Computed values

In2AlAs2Sb (Imm2) by rev-vdW-DF2 => calculated E_gap (HOMO-LUMO) 0.063 eV
InGaSb2 (P3m1), Te substituting for Sb (next to 3 Ga and 1 In), 5.56% Te by PBEsol+D3(BJ) => calculated E_gap (HOMO-LUMO) 0.000 eV
orthorhombic ordered In0.25Ga0.75As (Amm2), Sn at the In position (Sn_In), substituted fraction x = 1/4 by GGA-PBE => calculated E_gap (HOMO-LUMO) 0.000 eV
hexagonal WSTe (P-6m2) by HSE06 => calculated E_gap (HOMO-LUMO) 0.129 eV